Computed values

gaseous Hf(OMe)2(SMe), name: (methanethiolato)dimethoxohafnium by ωB97M-V//ωB97X-D3(BJ) (remark: not checked against measurements) -> adiabatic electron affinity 0.45 eV
nonstoichiometric wurtzite-type ZnO in which 6.25% of the oxygen positions are left empty and uncompensated, no external stress, supercell composition Zn48O45 by DFT (LDA) (remark: not checked against measurements) -> ε⊥(0) relative to c at fixed strain 9.79, c-axis static dielectric constant, strain-clamped 10.52
polar orthorhombic (Pca21) HfO2 with Pr on 12.5% of the cation sites and compensating vacancies on 3.12% of the O sites, stress-free, one quasi-random Hf28Pr4O62 cell by DFT-r2SCAN (remark: not checked against measurements; the polar phase is strongly distorted) -> a 5.257 Å, b-axis lattice constant 5.105 Å, c-axis lattice parameter 5.162 Å
third saddle point on the path by which the H2F3⁻ anion cleaves the Si–N bond of the silicon nitride model compound Si(NH2)2(OH)-NHSiH3 in water, 3 further explicit waters, etchant at 1 mol/L, associative path; at this point: Si-F forms by ωB97M-V/SMD//B3LYP-D4 -> WBI(Si–N_leaving) 0.73, IAO-derived charge of the silicon center 1.85 e, intrinsic atomic orbital (IAO) charge of the departing nitrogen -1.21 e, Wiberg bond order of the Si–F bond being formed 0.10
Ir(111)-(2×2) with 0.25 ML of O in fcc sites, C atom (bonded to 3 H and N; C-N 1.35 Å; one of 2 alike) of intact adsorbed ZrCp(NMe2)3, coverage = 0.98/nm2 by r²SCAN+rVV10 -> distance from C to its nearest bonded H neighbour 1.09 Å, maximum C–H bond length 1.29 Å, z − z(top heavy atom of the adsorbate-free surface) 1.8 Å
monoclinic HfO2, Si–Al defect pair (Si_Hf–Al_Hf), charge state -1, C1 symmetry by DFT-r2SCAN -> ⟨d(Si–O)⟩ over 4 O neighbors of the defect Si 1.661 Å, net spin magnetic moment 0 μ_B
freestanding (010)-oriented Hf0.5Zr0.5O2 thin film 6 cation layers thick, cut from the ferroelectric orthorhombic Pca2_1 phase, polar axis along c, alternating Hf and Zr planes, 2 HF adsorbed per 27 Å² surface cell on each side by r²SCAN+rVV10 (remark: not checked against measurements; sensitive to the arrangement of H) -> abs(E_vac(top face) − E_vac(bottom face)) 0.00 eV, IP − IP_bare (each from the bulk valence band edge and averaged over both faces) 0.21 eV
monoclinic ZrO2 (space group P21/c), Ru on Zr's site by DFT-r2SCAN -> nearest-neighbour distance dNN of Ru (neighbour: O), charge -4 2.04 Å, displacement of Ru from the lattice site in charge state -4 0.55 Å
monoclinic Ga2O3, H–vacancy defect pair (H_i–V_Ga), q = -2, sites: Ga (4 O at 1.84–1.87 Å), Ga (4 O at 1.84–1.87 Å) and Ga (4 O at 1.84–1.87 Å) by DFT-r2SCAN -> net atomic charge from Bader analysis for one O atom 3.2 Å from the center of the defect -1.29 e, O Bader charge (mean of 2 atoms, 3.8 Å from defect centre) -1.30 e, net atomic charge from Bader analysis for one O atom 4.3 Å from the center of the defect -1.31 e, net atomic charge from Bader analysis for one O atom 5.5 Å from the center of the defect -1.27 e, net atomic charge from Bader analysis for one Ga atom 5.6 Å from the center of the defect 1.99 e
the reaction RhCp(CO)2(g) + 1/2 chd(g) → Rh(s) + 1/2 C6H6(g) + CpH(g) + 2 CO(g), chd: 1,3-cyclohexadiene by CCSD(T) with measured sublimation enthalpies -> heat of reaction at 298 K (ΔH) 0.62 eV
a-InZnO (In:Zn = 1:1), O atom (bonded to 2 In and 2 Zn at 1.92 to 2.49 Å), quenched structure 3, no defects by HSE06 on r²SCAN geometries (remark: such values missed their lab check; a learned potential made the glass) -> ¹⁷O quadrupolar coupling constant C_Q 1.62 MHz
amorphous Si30B8O72 (borosilicate glass, 4 B : 15 Si), one Ar atom, closest guest–host pair Ar···O at 2.73 Å, in one cell's bottleneck, bounded by a ring of 8 Si plus 8 O and centred 2.04 Å from the nearest atom of the glass without the guest by PBE0-D3(BJ) on r²SCAN+rVV10 geometries (remark: not checked against measurements; the glass is a bond-switching model) -> bottleneck energy of the easiest permeation path through the glass, relative to the permeant in vacuum 0.97 eV, bottleneck energy of the easiest diffusion path through the glass, relative to the most stable site 1.21 eV